{"compound": "PtSnO4", "space_group": "I41md", "method": "DFT (r2SCAN)", "shear modulus [GPa]": 87, "Young's modulus of elasticity [GPa]": 231}
{"compound": "Ta8MoGa2Ge", "space_group": "Cccm", "system": "(100) surface", "method": "DFT (r2SCAN)", "γ_surf [J m-2]": 2.28}
{"compound": "(20-21)-oriented V3CoBe3B2 surface", "space_group": "P-62m", "system": "without spin polarization", "method": "DFT (r2SCAN)", "vacuum work function [eV]": 4.61}
{"compound": "Li2PdSi", "space_group": "R-3m", "method": "DFT (r2SCAN)", "lowest principal value of ρe-ph at 300 K from r2SCAN with any correction for spin-orbit interaction [μΩ-cm]": 12.32}
{"compound": "Ge3SiO8", "space_group": "Cmmm", "method": "the RPA on the rivals' mixture (on r2SCAN's orbitals)", "RPA energy with respect to decomposition products [meV/atom]": 43}
{"compound": "Rb7Na3Er4(IO3)F21", "space_group": "R3m", "method": "r2SCAN+rVV10", "remark": "4f moments left out", "magnetic moment per atom [Bohr magnetons per atom]": 0.00}
{"compound": "Dy3MgThS7", "space_group": "Cm", "method": "DFT (PBEsol)", "B0 [GPa]": 83}
{"compound": "tin arsenide", "space_group": "C2/m", "method": "hybrid DFT (HSE06)", "calculated band gap [eV]": 0.52}
{"compound": "RbNaHgSnTe4", "space_group": "C2", "method": "DFT (r2SCAN)", "magnetic moment per atom [Bohr magnetons per atom]": 0.00}
{"compound": "(310)-oriented LaOS surface", "space_group": "Cmce", "method": "DFT (r2SCAN)", "γ_surf [J m-2]": 0.81}
{"compound": "CoFe2Se2S", "space_group": "Pmmn", "method": "DFT (r2SCAN)", "mean atomic volume [Å^3/atom]": 20.9}
{"compound": "Y14Cu2P6S7", "space_group": "R-3m", "method": "DFT (r2SCAN)", "width of the transparency window above the lowest plasmon [eV]": 0.00, "hyperbolic window width ΔE [eV]": 0.00, "CIELAB chroma": 26, "CIELAB lightness": 42, "colour coordinate a*": 14, "color coordinate b*": -21}
{"compound": "W2TeSeS2", "space_group": "Cm", "method": "r2SCAN+rVV10", "shear modulus [GPa]": 33, "Young's modulus of elasticity [GPa]": 82}
{"compound": "MgTe7", "space_group": "C2", "method": "DFT (r2SCAN)", "calculated min. direct gap [eV]": 1.13}
{"compound": "TlCu3S2", "space_group": "C2/m", "method": "DFT (r2SCAN)", "crystal density [g/cm^3]": 7.07, "energy relative to competing phases [meV/atom]": 9, "cohesive energy of the solid [eV per atom]": 3.57}
{"compound": "LuTaC2", "space_group": "R-3m", "method": "DFT (r2SCAN)", "formation energy from the elements [eV per atom]": -0.75}